When InRu2P (space group Cmcm) is calculated with r²SCAN, the calculated density is 9.417 g/cm³, the average nearest-neighbor distance is 2.448 Å, the a is 3.088 Å, the cell length b is 13.22 Å, the unit-cell edge length c is 6.011 Å and the avg. NN distance at the In site (13 neighbors) is 2.980 Å. When V8Ge (space group I4/mmm) is calculated with r²SCAN, the calculated density is 6.618 g/cm³, the average nearest-neighbor distance is 2.566 Å, the a is 8.850 Å, the unit-cell edge length c is 3.076 Å and the avg. NN distance at the V site (12 neighbors) is 2.709 Å. When digallium pentatelluride (space group C2/c) is calculated with rVV10, the calculated density is 5.568 g/cm³, the average nearest-neighbor distance is 2.726 Å, the a is 16.24 Å, the cell length b is 4.277 Å, the unit-cell edge length c is 40.70 Å and the conventional-cell β is 100.2 deg. In experiments on Ga2Te5 (tetragonal, I4/m), the density is 5.85 g/cm³. When ZrMnCoSn (space group F-43m) is calculated with r²SCAN, the calculated density is 8.884 g/cm³, the average nearest-neighbor distance is 2.699 Å, the a is 6.232 Å and the avg. NN distance at the Zr site (8 neighbors) is 2.699 Å. When PbSiTeO6 (space group P-6c2) is calculated with r²SCAN, the calculated density is 6.479 g/cm³, the average nearest-neighbor distance is 1.901 Å, the a is 4.966 Å, the unit-cell edge length c is 11.01 Å and the avg. NN distance at the Si site (6 neighbors) is 1.803 Å. When NiPd3Te6 (space group R3m) is calculated with PBEsol, the calculated density is 8.449 g/cm³, the average nearest-neighbor distance is 2.631 Å, the a is 3.985 Å, the unit-cell edge length c is 49.02 Å and the avg. NN distance at the Ni site (6 neighbors) is 2.546 Å. We ran r²SCAN on FeMnCo2Pt8 (space group P-31m) and found that its calculated density is 17.16 g/cm³, its average nearest-neighbor distance is 2.665 Å, its a is 4.751 Å, its unit-cell edge length c is 8.861 Å and its avg. NN distance at the Pt site (12 neighbors) is 2.743 Å. When BaPbZr2O6 (space group Pmm2) is calculated with r²SCAN, the calculated density is 6.990 g/cm³, the average nearest-neighbor distance is 2.191 Å, the a is 4.189 Å, the cell length b is 8.370 Å, the unit-cell edge length c is 4.221 Å and the avg. NN distance at the Zr site (6 neighbors) is 2.107 Å.